We ran DFT (PBEsol) on a neutral missing Ta atom (site 2 of 5) in HfTa7C8 (space group P2/m) (supercell size: 32 atoms, reference: pure elements) and found that its formation energy E_f is 4.7 eV.
We ran PET-OMat-S (machine-learned potential) on a neutral missing Ti atom in MgTi2C (space group P63/mmc) (supercell size: 32 atoms, reference: pure elements) and found that its formation energy E_f is 4.1 eV.
When neutral antisite Sn on the Pd sublattice (site 1 of 3) in Pd5Sn (space group Cmmm) (supercell of 36 atoms, under palladium-rich conditions) is calculated with PET-OMat-S (machine-learned potential), the formation energy E_f is 1.8 eV.
When a neutral missing Zn atom in MgZnAl4O8 (space group R3m) (supercell size: 56 atoms, reference: pure elements) is calculated with PET-OMat-S (machine-learned potential), the formation energy E_f is 4.6 eV.
When a neutral Ar interstitial in ZrVI6 (space group P-31m) (supercell size: 24 atoms, reference: pure elements) is calculated with SevenNet-0+D3(BJ) (machine-learned potential) (remark: not the ground state), the formation energy E_f is 0.1 eV.
When a neutral missing As atom (site 7 of 8) in ordered Ga0.75Al0.25As (space group R3m) (supercell size: 48 atoms, reference: pure elements) is calculated with PET-OMAD-S (machine-learned potential), the formation energy E_f is 3.0 eV.
When neutral antisite Ti on the Mo sublattice (site 1 of 5) in Ti2VMo5N4 (space group Pmm2) (supercell size: 24 atoms, reference: pure elements) is calculated with SG4 (remark: doubtful: it includes the strain energy of another functional's geometry), the formation energy E_f is -1.5 eV.
When the neutral Sr self-interstitial in SrCa2YSe4 (space group P2/m) (supercell size: 32 atoms, reference: pure elements) is calculated with PET-OMat-S (machine-learned potential), the formation energy E_f is 4.2 eV.
We ran optB86b-vdW on a neutral missing Ba atom in Ba2Mg6Ge3 (space group P31m) (supercell size: 33 atoms, reference: pure elements) (remark: doubtful: it includes the strain energy of another functional's geometry) and found that its formation energy E_f is 3.0 eV.
We ran rev-vdW-DF2 on neutral antisite Sn on the Pt sublattice (site 4 of 4) in Pt9ZnSn2 (space group P4/mmm) (supercell size: 24 atoms, reference: pure elements) (remark: doubtful: it includes the strain energy of another functional's geometry) and found that its formation energy E_f is 0.6 eV.
When a neutral O interstitial in InGa5P3As3 (space group Pmm2) (24-atom cell, from the pure elements) is calculated with DFT (PBEsol), the formation energy E_f is -1.4 eV.
We ran r²SCAN+D3(BJ) on a neutral missing Ti atom (site 2 of 3) in TiCu2Al (space group P4mm) (supercell size: 48 atoms, reference: pure elements) (remark: doubtful) and found that its formation energy E_f is 3.7 eV.
When a neutral B interstitial in Mg2Ga (space group R32) (supercell of 24 atoms, under gallium-rich conditions) is calculated with PET-OMAD-S (machine-learned potential), the formation energy E_f is 1.0 eV.
We ran r2SCAN meta-GGA on neutral antisite Fe on the Ta sublattice in TaFeB4 (space group P6/mmm) (supercell size: 24 atoms, reference: pure elements) (remark: doubtful: it includes the strain energy of another functional's geometry) and found that its formation energy E_f is 2.8 eV.
When a neutral Sn vacancy (site 2 of 2) in Zr2Sn3S10 (space group P-3m1) (45-atom cell, from the pure elements) is calculated with r²SCAN+D3(BJ), the formation energy E_f is 3.6 eV.
We ran PET-MAD-S 1.6 (machine-learned potential) on a neutral missing F atom (5-fold site) in Fr2ZnF5 (space group P4/mmm) (supercell size: 32 atoms, reference: pure elements) and found that its formation energy E_f is -0.5 eV.
We ran DFT (PBEsol) on a neutral missing Cu atom in NiAgCu2 (space group P4/mmm) (supercell size: 32 atoms, reference: pure elements) and found that its formation energy E_f is 1.3 eV.
When a neutral N interstitial in Ca2Au3InAl4 (space group P-4m2) (supercell size: 30 atoms, reference: pure elements) is calculated with r²SCAN+rVV10, the formation energy E_f is -0.5 eV.
We ran rMS-RPBEl on a neutral missing Sn atom in Y3RuAl3Sn2 (space group P31m) (supercell size: 27 atoms, reference: pure elements) (remark: doubtful: it includes the strain energy of another functional's geometry) and found that its formation energy E_f is 2.4 eV.
We ran DFT (PBEsol) on a neutral Pt interstitial in Ca3Pt2Ge3 (space group P21/m) (32-atom cell, from the pure elements) and found that its formation energy E_f is 0.4 eV.
When neutral antisite Au on the Al sublattice in Hf3PdNiAuAl3 (space group P3) (supercell size: 27 atoms, reference: pure elements) is calculated with PET-OMat-S (machine-learned potential), the formation energy E_f is 0.4 eV.
When a neutral missing vanadium atom (site 1 of 2) in V4AuCuC2 (space group P-6m2) (supercell size: 32 atoms, reference: pure elements) is calculated with MACE-MPA-0 (machine-learned potential), the formation energy E_f is 3.0 eV.
When a neutral N vacancy (site 1 of 2) in Hf8Al2C3N3 (space group P-3m1) (48-atom cell, from the pure elements) is calculated with MACE-MPA-0 (machine-learned potential), the formation energy E_f is 3.3 eV.
When a neutral missing Pd atom (site 2 of 3) in CaPd6Cu6 (space group C2/m) (supercell size: 26 atoms, reference: pure elements) is calculated with r2SCAN meta-GGA, the formation energy E_f is 1.4 eV.
When a neutral missing Nb atom in NbV2Ga2 (space group C2/m) (supercell size: 30 atoms, reference: pure elements) is calculated with r²SCAN+D3(BJ), the formation energy E_f is 2.5 eV.
When a neutral missing S atom (next to 3 Pt) in IrPt2S6 (space group C2/m) (supercell size: 27 atoms, reference: pure elements) is calculated with DFT-LDA (remark: doubtful: it includes the strain energy of another functional's geometry), the formation energy E_f is 2.0 eV.
We ran r²SCAN+rVV10 on a neutral missing Se atom in ordered FeTe1.5Se0.5 (space group Pm) (supercell size: 24 atoms, reference: pure elements) and found that its formation energy E_f is 3.5 eV.
We ran BEEF-vdW on a neutral Li interstitial in Ge5Si (space group R32) (supercell of 48 atoms, under germanium-rich conditions) (remark: doubtful: it includes the strain energy of another functional's geometry) and found that its formation energy E_f is 0.4 eV.
We ran r2SCAN meta-GGA on a neutral missing Se atom in CuAlSe2 (space group P42/m) (supercell size: 32 atoms, reference: pure elements) and found that its formation energy E_f is 2.6 eV.
We ran rVV10 on a neutral missing Te atom (site 1 of 4) in In8Te4Se3S (space group Pm) (supercell size: 32 atoms, reference: pure elements) and found that its formation energy E_f is 1.7 eV.
We ran SevenNet-0 (machine-learned potential) on neutral antisite Fe on the Ni sublattice (site 3 of 3) in FeNi7 (space group P4/mmm) (supercell of 32 atoms, under nickel-rich conditions) and found that its formation energy E_f is 0.0 eV.
When neutral antisite Rh on the Zr sublattice in HfZrMoRh (space group F-43m) (supercell size: 32 atoms, reference: pure elements) is calculated with DFT-LDA (remark: doubtful: it includes the strain energy of another functional's geometry), the formation energy E_f is 1.3 eV.